DFT results

rhombohedral CaCdC2O6 (space group R-3), Ag replacing Ca, substitution level 1/4 | DFT (r2SCAN) | total magnetization of the cell: 1 Bohr magnetons | largest local magnetic moment (spin contribution): 0.399 Bohr magnetons
rhombohedral WSTe (space group R3m), sheet, 1-layer | HISS (remark: doubtful) | ionisation energy: 6.38 eV
orthorhombic IrAsTe(100) slab (space group Pmn21), 9.8 Å thick | DFT (PBEsol) | work function φ: 4.93 eV
cubic manganese rhodium cobalt germanide MnRhCoGe (space group F-43m), Zn replacing Rh, substitution level 1/8 | DFT (PBEsol) | density of electronic states g(E) within roughly 0.4 eV on either side of the Fermi level: 0.393 states/eV per atom | spin polarization around the Fermi energy: 47.49 % | total magnetization of the cell: 39 Bohr magnetons | largest local magnetic moment (spin contribution): 3.316 Bohr magnetons
Mg3S2Se (space group Immm), (010) surface, 13.2 Å film | TASK | ionisation energy: 5.16 eV
hexagonal intermetallic K4MgCdSn2(11-20) slab (space group P-6m2), 13.0 Å thick | DFT (PBEsol) | work function φ: 2.89 eV
tetragonal lithium aluminum selenide LiAlSe2(110) slab (space group I-42d), 8.3 Å thick | DFT-LDA | E_vac − E_CBM: 3.51 eV
Cs2ZnCl2F3 (space group Cmmm) | SevenNet-l3i5 (machine-learned potential) | mean atomic volume: 24.5 A^3/atom
MnS2O6F2 (space group P-3), neutral F vacancy, 33-atom cell | r²SCAN+rVV10 | total magnetization of the cell: 14 Bohr magnetons
tetragonal zirconium copper sulfide Zr2CuS4 (space group I41/amd), neutral vacant Cu site, 28 atoms per supercell | GFN1-xTB (tight binding) | density of electronic states g(E) within roughly 0.4 eV on either side of the Fermi level: 1.705 states/eV per atom
trigonal intermetallic CoPdNi2(11-20) slab (space group P3m1), 7.7 Å thick | HISS | calculated band-gap energy: 0.00 eV
tetragonal intermetallic PtNi5Ga2 (space group I4/mmm), Al replacing Ga, substitution level 1/8 | DFT (PBEsol) | unit cell dimension a: 5.095 Å | c lattice constant: 7.226 Å | average bond length at the dopant site (12 nearest neighbors): 2.546 Å | volume change per atom: -0.113 %
tetragonal SrTiO3 (space group I4/mcm), Gd substituting for Sr, 1 in 8 | DFT (PBEsol) | substitutional energy: -0.58 eV
NiBiTe (space group P3m1), Sb substituting for Bi, 1 in 9 | hybrid DFT (HSE06) | substitutional energy: -0.07 eV
tetragonal manganese zirconium germanide Mn2ZrGe2(100) slab (space group I4/mmm), 5.6 Å thick | DFT (PBEsol) | work function φ: 4.38 eV
Y3MnAl3Si2 (space group P-62m) | MS2 | magnetic moment: 0.25 Bohr magnetons per atom